Relaxed structures from a DFT study of a free-standing (101) film of 5 cation layers cut from tetragonal (P42/nmc) HfO2; indexed on a 3.6 × 3.6 × 5.2 Å cell, with 3 NH3 taken up on each face per 45 Å² cell

They can include metastable forms, forms that only their symmetry keeps from distorting, and reference structures, such as a clean host or a free molecule. Many lattices were held, and may come from another functional. Learned potentials proposed many of the starting structures, and made any amorphous part.

A film (18 H, 20 Hf, 6 N and 40 O atoms), relaxed in r2SCAN+rVV10:
84
Lattice="7.1306 0 0 3.5653 6.2695 0 0 0 33.1" pbc="T T F"
H 3.597 4.987 7.019
H 2.612 3.678 7.259
H 5.197 1.451 7.361
H 2.488 1.6 7.386
H 1.554 0.266 7.625
N 2.95 4.545 7.662
H 6.781 1.68 7.806
H 9.254 5.137 7.793
N 2.003 1.049 8.084
N 5.807 1.847 8.066
H 5.644 2.863 8.185
H 3.436 0.156 8.54
O 7.784 5.955 8.96
O 5.412 4.172 9.313
O 0.084 0.098 9.736
O 8.769 3.504 9.656
Hf 3.522 4.328 10.012
Hf 5.369 1.058 10.23
Hf 1.613 1.477 10.175
O 3.661 2.139 10.212
Hf 7.085 4.477 10.363
O 6.868 2.373 10.821
O 8.884 5.543 11.212
O 5.934 6.065 11.195
O 3.995 4.177 12.007
O 1.727 1.949 12.405
O 5.177 1.522 12.482
O 7.127 4.327 12.526
Hf 6.958 2.367 13.079
Hf 5.313 5.519 13.076
Hf 3.497 2.543 13.231
Hf 8.713 5.699 13.223
O 7.1 0.185 13.541
O 3.406 0.329 13.822
O 5.274 3.662 14.072
O 9.246 3.926 14.074
O 7.181 2.307 15.126
O 3.562 2.353 15.312
O 5.283 5.823 15.481
O 8.857 5.983 15.508
Hf 3.458 0.466 16.118
Hf 7.122 0.486 16.107
Hf 5.289 3.604 16.118
Hf 8.958 3.611 16.08
O 7.135 4.379 16.688
O 3.561 4.536 16.736
O 1.738 1.733 16.905
O 5.284 1.774 17.082
O 3.201 0.17 18.133
O 7.156 0.424 18.145
O 9.018 3.742 18.391
O 5.323 3.893 18.639
Hf 1.809 1.563 18.977
Hf 7.271 4.653 18.976
Hf 5.499 1.678 19.147
Hf 3.54 4.825 19.107
O 7.25 2.566 19.721
O 8.877 5.996 19.711
O 3.596 2.12 19.814
O 4.88 6.163 20.146
O 3.006 4.286 21.014
O 7.051 4.834 20.973
O 5.575 1.675 21.429
O 1.685 1.904 21.881
Hf 8.936 5.792 21.945
Hf 3.741 2.565 21.971
Hf 7.127 3.064 22.044
Hf 5.387 5.997 22.061
O 5.234 3.958 22.543
O 3.635 0.547 22.669
O 3.552 6.137 22.929
O 8.254 4.337 23.165
H 2.338 3.557 24.025
H 6.815 1.2 24.069
N 6.786 2.224 24.194
N 3.185 2.953 24.18
H 2.924 2.09 24.644
H 5.919 2.54 24.615
H 3.862 3.462 24.747
H 4.683 5.396 24.711
H 7.54 2.534 24.796
H 6.261 4.936 24.769
N 5.4 4.989 25.313
H 5.562 5.631 26.081

A film (18 H, 20 Hf, 6 N and 40 O atoms), relaxed in r2SCAN+rVV10:
84
Lattice="7.1306 0 0 3.5653 6.2695 0 0 0 32.2" pbc="T T F"
H 7.247 4.887 6.977
H 6.247 3.592 7.243
H 1.711 1.412 7.326
H 6.141 1.514 7.348
H 5.17 0.205 7.585
N 6.594 4.464 7.626
H 5.772 5.066 7.744
H 3.297 1.633 7.766
N 5.635 0.979 8.043
N 2.325 1.797 8.033
H 2.162 2.813 8.162
H 7.07 0.084 8.502
O 4.293 5.889 8.92
O 9.057 4.129 9.286
O 5.265 3.446 9.615
O 3.724 0.038 9.699
Hf 7.159 4.262 9.973
Hf 5.256 1.422 10.132
O 7.303 2.081 10.097
Hf 1.87 0.994 10.186
Hf 3.599 4.422 10.334
O 3.364 2.311 10.792
O 5.397 5.48 11.177
O 9.58 6.025 11.173
O 7.659 4.073 11.964
O 5.395 1.989 12.345
O 1.623 1.464 12.44
O 3.661 4.275 12.5
Hf 3.453 2.292 13.005
Hf 8.921 5.437 13.016
Hf 7.128 2.495 13.246
Hf 5.205 5.664 13.187
O 3.6 0.157 13.314
O 6.983 0.259 13.811
O 8.96 3.583 14.04
O 5.855 3.963 14.122
O 3.875 2.23 15.026
O 7.298 2.262 15.339
O 8.747 5.766 15.426
O 5.369 6.094 15.488
Hf 6.97 0.353 16.024
Hf 5.314 3.568 16.061
Hf 8.831 3.617 16.067
Hf 3.577 0.534 16.202
O 3.538 4.497 16.473
O 7.081 4.373 16.804
O 5.396 1.702 16.91
O 2.243 1.934 17.155
O 7.22 0.424 18.086
O 3.999 0.153 18.181
O 5.178 3.783 18.371
O 8.967 3.966 18.734
Hf 5.348 1.569 18.982
Hf 6.962 4.663 19.001
Hf 1.723 1.764 19.138
Hf 3.603 4.891 19.206
O 7.032 2.593 19.703
O 5.433 6.067 19.72
O 3.615 2.142 19.871
O 9.469 6.261 20.239
O 7.195 4.849 21.019
O 4.247 4.333 21.054
O 1.607 1.77 21.4
Hf 5.404 5.931 21.875
Hf 7.248 3.077 22.011
O 5.543 2.001 22.059
Hf 3.489 2.653 22.071
Hf 8.97 6.082 22.23
O 9.095 4.041 22.507
O 3.513 0.629 22.584
O 3.73 6.233 22.924
O 6.1 4.455 23.285
H 5.316 3.987 23.7
H 7.528 1.276 24.058
N 7.695 2.292 24.173
N 3.871 3.084 24.164
H 1.537 2.457 24.437
H 7.577 5.279 24.454
H 3.428 3.872 24.62
N 8.401 5.878 24.577
H 4.381 2.553 24.86
H 7.083 2.691 24.875
H 4.491 0.478 24.968
H 9.052 5.448 25.223

A film (18 H, 20 Hf, 6 N and 40 O atoms), relaxed in r2SCAN+rVV10:
84
Lattice="7.1306 0 0 3.5653 6.2695 0 0 0 33.2" pbc="T T F"
H 6.921 4.895 6.998
H 5.335 1.447 7.341
H 7.928 3.605 7.269
H 0.913 1.526 7.357
H 1.896 0.227 7.598
N 7.583 4.482 7.644
H 8.404 5.087 7.747
H 3.749 1.669 7.782
N 4.721 1.83 8.05
N 1.422 0.996 8.054
H 4.889 2.845 8.182
H 7.123 0.105 8.513
O 9.898 5.913 8.932
O 5.13 4.166 9.308
O 8.933 3.467 9.612
O 3.33 0.065 9.711
Hf 7.037 4.284 9.983
Hf 1.797 1.448 10.144
O 6.881 2.11 10.068
Hf 5.189 1.014 10.194
Hf 3.454 4.446 10.349
O 3.697 2.337 10.816
O 8.785 5.489 11.177
O 4.596 6.059 11.205
O 6.499 4.058 11.974
O 1.64 2.108 12.316
O 5.461 1.488 12.432
O 3.393 4.305 12.539
Hf 3.602 2.296 13.001
Hf 5.267 5.415 13.021
O 3.432 0.178 13.159
Hf 8.989 5.714 13.191
Hf 7.067 2.527 13.273
O 7.254 0.333 13.815
O 5.206 3.534 14.093
O 8.284 4.053 14.172
O 2.963 2.098 14.977
O 5.225 0.169 15.293
O 5.486 5.8 15.418
O 6.984 2.358 15.46
Hf 7.204 0.347 15.966
Hf 8.866 3.424 16.036
Hf 5.439 3.762 16.116
O 3.448 4.494 16.136
Hf 3.52 0.558 16.254
O 7.28 4.63 16.766
O 1.637 1.566 17.088
O 4.744 2.106 17.138
O 6.538 0.14 17.932
O 5.253 4.449 18.259
O 3.425 0.397 18.42
O 9.075 3.82 18.385
Hf 7.223 4.658 18.924
Hf 5.332 1.482 18.993
Hf 1.884 1.796 19.125
O 7.042 2.54 19.118
Hf 3.54 4.859 19.18
O 3.728 2.622 19.778
O 8.782 5.892 20.014
O 1.172 0.134 20.085
O 6.611 4.524 20.892
O 3.414 4.653 21.303
O 5.568 1.841 21.413
O 1.69 2.435 21.355
Hf 3.745 2.687 21.92
Hf 5.246 5.814 21.963
Hf 9.035 6.023 22.03
Hf 7.112 3.07 22.243
O 3.458 0.617 22.35
O 7.211 0.423 22.907
O 5.242 3.98 22.96
O 8.247 4.556 23.146
N 3.047 2.885 24.14
H 2.267 3.566 24.055
N 6.998 2.512 24.545
H 2.775 2.029 24.628
H 3.82 3.342 24.613
H 6.104 2.069 24.723
H 6.787 5.944 24.653
H 7.715 1.856 24.844
H 5.203 5.789 24.954
H 7.052 3.378 25.071
N 6.043 6.267 25.277
H 6.247 5.901 26.202
